When technetium at an interstitial site (Tc_i) in diamond cubic Si (charge -1, spin 1, about Td symmetry, nucleus: Si with 4 Si at 2.35 to 2.36 Å, 4.49 Å from the atom with the most spin, mean of 12 alike) is calculated with HSE (remark: sensitive to the k-mesh; the isotropic part lacks core polarization), the ²⁹Si A-tensor principal component of least magnitude is -11.3 MHz, the intermediate-magnitude principal value of the ²⁹Si hyperfine tensor is -11.5 MHz and the largest-magnitude principal value of the ²⁹Si hyperfine tensor is -12.5 MHz.

When CH adlayer on Si-terminated NbSi2(10-12) (in-plane cell area 1.53 nm²) is calculated with r²SCAN+rVV10//rev-vdW-DF2 (remark: not checked against measurements; the surface itself rearranges), the average formation energy per adsorbate at a coverage of 7.8 nm⁻², relative to gas-phase CH4 and H2 is 1.32 eV, the average formation energy per adsorbate at a coverage of 9.8 nm⁻², relative to gas-phase CH4 and H2 is 1.40 eV and the average formation energy per adsorbate at a coverage of 10.4 nm⁻², relative to gas-phase CH4 and H2 is 1.43 eV.

When the bimolecular surface step ScCl2(ad) + Al(CH3CH(CH2)CH3)3Cl(ad) → Sc(CH3CH(CH2)CH3)Cl2(ad) + Al(CH3CH(CH2)CH3)2Cl(ad) on the Al/Sc-terminated (111) facet of Al3Sc is calculated with r²SCAN+rVV10//rev-vdW-DF2 (remark: this method puts whole depositions too far uphill), the reaction energy E_rxn, non-interacting separate adsorbates is -0.97 eV.

When the reaction SiH2(g) + Cl* → SiH2Cl* (insertion in a surface bond) at a surface Ge atom on chlorine-terminated Ge(111) surface (A = 1.25 nm² per surface cell) is calculated with r²SCAN+rVV10 (remark: not checked against measurements; a barrierless path may exist; a structure isn't fully relaxed; other bonds change too; the products lie above the transition state; the saddle covers only part of the step), the E_TS − E(separated reactants) is -2.08 eV.

We ran r²SCAN + spin-orbit coupling on orthorhombic Ni2Ge (geometry optimized at the r²SCAN level, axis convention b < a < c) and found that its ballistic-limit conductance per cross-sectional area, current crossing the (001) plane is 0.553 ×10¹⁵ S/m², its ballistic-limit conductance per cross-sectional area, current crossing the (100) plane is 0.634 ×10¹⁵ S/m², its ballistic-limit conductance per cross-sectional area, current crossing the (010) plane is 0.602 ×10¹⁵ S/m², its ballistic-limit conductance per cross-sectional area, current crossing the (110) plane is 0.633 ×10¹⁵ S/m², its ballistic-limit conductance per cross-sectional area, current crossing the (101) plane is 0.624 ×10¹⁵ S/m² and its ballistic-limit conductance per cross-sectional area, current crossing the (011) plane is 0.599 ×10¹⁵ S/m².

We ran LAK on r²SCAN geometries on 4H-SiC:Ge (P63mc, 0.781% of C sites, [Ge] = 3.8×10²⁰ cm⁻³) (periodically repeated neutral dopants, k site coordinated by 4 Si, r2SCAN lattice constants of the pristine host, site symmetry 3m, no SOC) (remark: not checked against measurements; another form is close in energy, and other methods may prefer it) and found that its impurity scattering potential for electrons (rms matrix element times cell volume) at q = 1.18 Å⁻¹ and 0.00 eV from the conduction band edge is 21 eV Å³.

We ran rev-vdW-DF2 on the reaction tmm* + O* → CH2C(CH)CH2* + OH* on Mo(111) (tmm: trimethylenemethane) (remark: this method missed its lab check) and found that its E_TS − E_IS, with the reactants adsorbed separately as the initial state is 1.15 eV.

We ran a collision-limit estimate on ωB97M(2)//PBE0-D3(BJ) on the gas-phase reaction Ti(SiMe3)(NMe2)3 → Ti(NMe2)3 + SiMe3 (remark: not checked against measurements) and found that its upper-bound log10 k(p→∞) at 200 °C, with k in s⁻¹ is -6.9, its upper-bound log10 k(p→∞) at 300 °C, with k in s⁻¹ is -2.2 and its upper-bound log10 k(p→∞) at 400 °C, with k in s⁻¹ is 1.0.

When the reaction SiHCl3(g) → SiHCl2* + Cl* (dissociative adsorption) at the two atoms of one dimer (bare Si and bare Si) on Si(001)-(2×1) with spectator H adatoms and a single C atom in the closest equivalent top-layer site without a direct bond to the reaction site (A = 2.36 nm² per surface cell) is calculated with transition-state theory on r²SCAN+rVV10 (remark: this method missed its lab check on barriers), the log10 r (r in s⁻¹ per free site), from the gas phase at 1 Torr and 400 °C is 1.9, the log10 r (r in s⁻¹ per free site), from the gas phase at 1 Torr and 600 °C is 1.8, the log10 r (r in s⁻¹ per free site), from the gas phase at 1 Torr and 800 °C is 1.8, the log10 r (r in s⁻¹ per free site), from the gas phase at 1 Torr and 1000 °C is 1.8, the log10 of the surface reaction rate constant in s⁻¹, starting from the adsorbed state, at 400 °C is 10.0 and the log10 of the surface reaction rate constant in s⁻¹, starting from the adsorbed state, at 600 °C is 10.4.

We ran HSE06 on r²SCAN geometries on a Ga atom (bonded to 4 O; 3.79 Å from the defect) at an O vacancy (charge 0; the missing O was bonded to 2 Ga and 1 Zn; nearest metals Zn at 1.6 Å, Ga at 1.6 Å, Ga at 2.7 Å, Zn at 3.7 Å and Ga at 3.7 Å) in amorphous Ga-Zn-O with Ga:Zn = 1:1 (remark: such values missed their lab check; a learned potential made the glass) and found that its ⁷¹Ga NMR quadrupolar coupling parameter C_Q is 13.0 MHz.

When gaseous TaF(NH2)⁺ (triplet, cation of: amidofluorotantalum) is calculated with r²SCAN-D4//ωB97X-D3(BJ) (remark: the singlet is spin-contaminated, so the true gap is probably about twice this; a ground state's spin is unsure), the singlet energy relative to the triplet (without ZPE) is 0.13 eV.

When the complex formation step CH4N2S + [Ga(H2O)6]³⁺ ⇌ [Ga(CH4N2S)(H2O)5]³⁺ + H2O in aqueous medium (ligand, in any protonation state: thiourea) is calculated with ωB97M-V/SMD//B3LYP-D4 with 12 explicit outer waters (remark: this method missed its lab check; the method's mean absolute error on like measurements is 1.8 log units; a structure keeps a stray imaginary mode), the log10 of the association constant at 25 °C is -2.4 and the standard Gibbs energy of reaction (Δ_rG°) at 25 °C is 13.6 kJ mol⁻¹.